DFT results

Q: What does TASK on r²SCAN+rVV10 geometries give for the W/o-ZrO2/W stack in short circuit ((001)-oriented Pca2_1 film, (110)-oriented metal) (8 cation planes thick, bcc W strained to fit the film, abrupt single-domain model, polarization counted from cubic fluorite, with 1/2 O added and 1/2 H added for each outermost cation at its top interface, polarized away from the top interface) (remark: not checked against measurements)?
A: The shift of the top interface's electron barrier from the stoichiometric interface's is -0.11 eV.

Task: estimate the LDA on r²SCAN+rVV10 geometries result for the Ru/o-Hf0.5Zr0.5O2/Ru stack in short circuit ((111)-oriented Pca2_1 film, (0001)-oriented metal) (6 cation planes thick, ordered alloy, hcp Ru strained to fit the film, abrupt single-domain model, polarization counted from cubic fluorite, with Mo in place of all the outermost cations and 1 O added for each outermost cation at its top interface, polarized toward the top interface) (remark: not checked against measurements; rough, as the potential in the film isn't linear; the film became distorted at an interface).
Answer: shift of the top interface's electron barrier from the stoichiometric interface's 0.26 eV